Ge7Si9 [P1], (01-2) surface; r2SCAN (remark: may be polar); surface energy: 1.40 J/m²
B₈F₃₂GdMg₃ [P-1, triclinic]; r2SCAN+rVV10; V/N: 11.3 A^3/atom
CaCuO₃SScSr [P4/nmm, tetragonal]; the study of doping limits (r2SCAN, against HSE06's band edges); Fermi-level limit for hole doping, measured upward from the top of the valence band: -0.23 eV; depth of the n-type pinning level below the bottom of the conduction band: 2.05 eV
In₃Rh₂Sb [Pn-3m, cubic]; r2SCAN; computed energy band gap: 0.00 eV
CaTaO₂N (calcium tantalum oxynitride) [P2₁2₁2₁, orthorhombic]; HSE06+D3; computed smallest valence-to-conduction band separation at the same k-point: 2.80 eV; computed fundamental gap including spin–orbit effects: 2.74 eV; ρ: 7.44 g cm⁻³; energy relative to competing phases: 15 meV per atom; vs experiment: CaTaO2N (perovskite, Pnma): optical gap = 2.4 eV (powder, from absorption onset wavelength, diffuse reflectance)
Bi₂F₄S [P-3m1, trigonal]; r2SCAN+rVV10; shear modulus: 12 GPa; modulus of elasticity: 32 GPa
SnGe2S3 [P21/m]; HSE06; computed energy band gap: 0.71 eV
S₅SbSe [P1, triclinic]; r2SCAN+rVV10; heat of formation: -0.01 eV atom⁻¹
AuCdMn [I4mm, tetragonal]; r2SCAN; highest magnetic moment on any atom: 4.28 μ_B; μ_0M: 0.97 T; absolute DOS spin polarization at E_F: 19 %; energy gain of the FM state over the most stable alternative spin configuration: 47.6 meV per magnetic atom
Ir₃La₅Y(20-1) surface [Cm, monoclinic]; r2SCAN; surface energy: 0.54 J/m²
Na₂O₁₁Ti₆ [C2/m, monoclinic]; r2SCAN; computed energy band gap: 0.00 eV
BrI₁₂LiNi₆ [R-3, rhombohedral]; r2SCAN+rVV10; V/N: 28.4 A^3/atom
AlPt₂Sr₂ [Immm, orthorhombic]; PBEsol; compression modulus: 72 GPa
Ag₂BaS₄Ti [I222, orthorhombic]; DD-r2SCANH with spin-orbit coupling; energy by which the lowest direct gap exceeds the band gap with the DD-r2SCANH functional: 0.00 eV
K4Cu2Te2S [P-1], (011) surface; r2SCAN; surface energy: 0.21 J/m²
N₇Ti₆ [P-3m1, trigonal]; r2SCAN+rVV10; V/N: 9.4 A^3/atom